Calculated properties

La5YSn3 in P63/mcm | r²SCAN | average QTAIM charge of La 0.93 e | average QTAIM charge of Y 1.09 e | average QTAIM charge of Sn -1.92 e
NdP5 in P21/m, No. 11 | r²SCAN | average QTAIM charge of Nd 1.80 e | average QTAIM charge of P -0.36 e
C12H9ClFNO3 in P-1, No. 2 | r2SCAN+rVV10 | average QTAIM charge of C 0.38 e | average QTAIM charge of H 0.15 e | average QTAIM charge of O -1.23 e | average QTAIM charge of N -1.32 e | average QTAIM charge of Cl -0.17 e | average QTAIM charge of F -0.68 e
Eu2GeS4 in P21/m, No. 11 | r²SCAN | average QTAIM charge of Eu 1.53 e | average QTAIM charge of Ge 1.39 e | average QTAIM charge of S -1.11 e